DFT results

Task: estimate the LAK on r2SCAN geometries result for an O atom (bonded to 1 In and 2 Ga; 3.52 Å from the defect) at interstitial H (charge -1; as a hydroxyl; nearest metals In at 2.6 Å, Ga at 2.6 Å, In at 2.6 Å, In at 2.6 Å and Ga at 2.9 Å) in amorphous indium gallium zinc oxide with an atomic ratio of In:Ga:Zn = 3:2:1 (remark: such values missed their lab check; a learned potential made the glass; it may ionize in a larger cell; metals trap two of the electrons, and in HSE06 such forms are almost never as stable as charge +1; the sign means little, as η is near 1).
Answer: ¹⁷O NMR quadrupolar coupling parameter C_Q -4.34 MHz

Task: estimate the HSE06 on r2SCAN geometries result for an O atom (bonded to 1 In, 1 Ga and 2 Zn; 3.22 Å from the defect) at interstitial H (charge +1; as a hydroxyl; nearest metals Zn at 2.4 Å, Zn at 2.5 Å, In at 2.5 Å, Ga at 2.7 Å and In at 2.7 Å) in amorphous indium gallium zinc oxide with an atomic ratio of In:Ga:Zn = 2:1:3 (remark: such values missed their lab check; a learned potential made the glass; includes a lasting rearrangement of the glass).
Answer: ¹⁷O NMR quadrupolar coupling parameter C_Q -2.76 MHz

Q: What does LAK on r2SCAN geometries give for an O atom (bonded to 1 In and 2 Ga; 1.78 Å from the defect) at interstitial H (charge -1; as a hydroxyl; nearest metals Ga at 2.6 Å, Ga at 2.7 Å, In at 2.7 Å, In at 2.8 Å and In at 3.2 Å) in amorphous indium gallium zinc oxide with an atomic ratio of In:Ga:Zn = 3:1:1 (remark: such values missed their lab check; a learned potential made the glass; metals trap two of the electrons, and in HSE06 such forms are almost never as stable as charge +1; the sign means little, as η is near 1)?
A: The ¹⁷O NMR quadrupolar coupling parameter C_Q is -3.50 MHz.

Q: What does r²SCAN give for an O atom (bonded to 1 In and 2 Ga; 3.84 Å from the defect) at two interstitial H from a split H2 (charge 0; as one H on metal and a hydroxyl; the metals nearest to either H are Zn at 1.9 Å, In at 1.9 Å, Ga at 2.4 Å, In at 2.5 Å and Zn at 3.2 Å) in a-InGaZnO4 at a low density of 4.75 g/cm³ (remark: such values missed their lab check; a learned potential made the glass)?
A: The ¹⁷O NMR quadrupolar coupling parameter C_Q is 4.07 MHz and the quadrupole asymmetry parameter η is 0.34.

Task: estimate the r²SCAN result for an O atom (bonded to 2 In and 1 Zn at 2.00 to 2.10 Å) in amorphous indium-zinc oxide (5:1 In:Zn) (defect-free, quenched sample 4) (remark: such values missed their lab check; a learned potential made the glass).
Answer: ¹⁷O NMR quadrupolar coupling parameter C_Q 3.33 MHz and quadrupole asymmetry parameter η 0.38

Q: What does r²SCAN give for an O atom (bonded to 3 Ga; 3.14 Å from the defect) at an O vacancy (charge 0; the missing O was bonded to 3 Ga; nearest metals Ga at 1.4 Å, Ga at 1.7 Å, Ga at 2.1 Å, Ga at 3.1 Å and Ga at 3.6 Å) in amorphous indium-gallium oxide (1:5 In:Ga) (remark: such values missed their lab check; a learned potential made the glass)?
A: The ¹⁷O NMR quadrupolar coupling parameter C_Q is 5.73 MHz and the quadrupole asymmetry parameter η is 0.17.

Task: estimate the r²SCAN result for an O atom (bonded to 2 In and 2 Zn; 2.97 Å from the defect) at an O vacancy (charge 0; the missing O was bonded to 1 In and 2 Zn; nearest metals In at 1.2 Å, Zn at 1.8 Å, Zn at 1.8 Å, In at 3.4 Å and Zn at 3.5 Å) in amorphous indium-zinc oxide (1:1 In:Zn) (remark: such values missed their lab check; a learned potential made the glass; the sign means little, as η is near 1).
Answer: ¹⁷O NMR quadrupolar coupling parameter C_Q 1.99 MHz and quadrupole asymmetry parameter η 0.92

Task: estimate the r²SCAN result for an O atom (bonded to 4 In; to 3 In without the defect; 3.59 Å from the defect) at an O vacancy holding one H (charge -1; as H on metal; the missing O was bonded to 3 In and 1 Zn; nearest metals In at 2.0 Å, In at 2.0 Å, Zn at 2.3 Å, In at 2.5 Å and In at 3.7 Å) in amorphous In-Ga-Zn oxide (In:Ga:Zn = 5:1:3) (remark: such values missed their lab check; a learned potential made the glass; it may ionize in a larger cell; metals trap two of the electrons, and in HSE06 such forms are almost never as stable as charge +1).
Answer: ¹⁷O NMR quadrupolar coupling parameter C_Q 3.02 MHz and quadrupole asymmetry parameter η 0.69

Task: estimate the r²SCAN result for an O atom (bonded to 2 Ga and 1 Zn; 3.81 Å from the defect) at interstitial H (charge +1; as a hydroxyl; nearest metals Ga at 2.4 Å, Zn at 2.6 Å, Zn at 2.6 Å, Ga at 2.8 Å and Zn at 3.1 Å) in amorphous indium gallium zinc oxide with an atomic ratio of In:Ga:Zn = 1:3:6 (remark: such values missed their lab check; a learned potential made the glass).
Answer: ¹⁷O NMR quadrupolar coupling parameter C_Q 4.23 MHz and quadrupole asymmetry parameter η 0.59

Task: estimate the HSE06 on r2SCAN geometries result for an O atom (bonded to 2 In and 2 Zn; 3.63 Å from the defect) at an O vacancy (charge +2; the missing O was bonded to 1 In and 3 Zn; nearest metals Zn at 1.9 Å, Zn at 2.3 Å, In at 2.3 Å, Zn at 2.6 Å and Zn at 2.9 Å) in amorphous In-Zn oxide (In:Zn = 1:2) (remark: such values missed their lab check; a learned potential made the glass; the sign means little, as η is near 1).
Answer: ¹⁷O NMR quadrupolar coupling parameter C_Q 0.70 MHz

Q: What does LAK on r2SCAN geometries give for an O atom (bonded to 1 Ga and 2 Zn; to 1 In, 1 Ga and 1 Zn without the defect; 3.29 Å from the defect) at interstitial H (charge -1; as a hydroxyl; nearest metals Zn at 2.4 Å, In at 2.5 Å, Zn at 2.7 Å, In at 2.9 Å and In at 3.0 Å) in amorphous indium gallium zinc oxide with an atomic ratio of In:Ga:Zn = 2:1:2 (remark: such values missed their lab check; a learned potential made the glass; it may ionize in a larger cell; metals trap two of the electrons, and in HSE06 such forms are almost never as stable as charge +1)?
A: The ¹⁷O NMR quadrupolar coupling parameter C_Q is 4.61 MHz.

Q: What does LAK on r2SCAN geometries give for an O atom (bonded to 3 In and 1 Ga; 3.65 Å from the defect) at interstitial H (charge +1; as a hydroxyl; nearest metals In at 2.5 Å, In at 2.7 Å, In at 2.7 Å, In at 2.8 Å and In at 2.9 Å) in amorphous indium-gallium oxide (2:1 In:Ga) (remark: such values missed their lab check; a learned potential made the glass; the sign means little, as η is near 1)?
A: The ¹⁷O NMR quadrupolar coupling parameter C_Q is 2.72 MHz.